Simulation summary

a freestanding (001)-oriented HfO₂ thin film 6 cation layers thick, cut from the ferroelectric orthorhombic Pca2_1 phase (polar axis c, with 2 × (OH⁻ added on the positive face and H⁺ added on the negative face) per 26 Å² cell, faces named by its polarization as cut) was studied in HSE06 on r2SCAN+rVV10 geometries (remark: not checked against measurements; the film left that phase as it relaxed, and what it became depends on the search), where its excess energy per surface area (mean of both faces, relative to the crystal and free H2O at 0 K) equals 0.245 J/m² and its energy relative to the bulk monoclinic (P21/c) phase and free H2O at 0 K equals 139.3 meV per cation.

Within r2SCAN on r2SCAN+rVV10 geometries, a freestanding (101)-oriented Hf₀.₅Zr₀.₅O₂ thin film 10 cation layers thick, cut from the ferroelectric orthorhombic Pca2_1 phase (polar axis c, Hf and Zr in alternate planes, bare) (remark: not checked against measurements; includes the effect of the field from its faces' net charge) is found to have an excess energy per surface area (mean of both faces, relative to the crystal) of 2.006 J/m² and an energy relative to the bulk monoclinic (P21/c) phase of 515.3 meV per cation.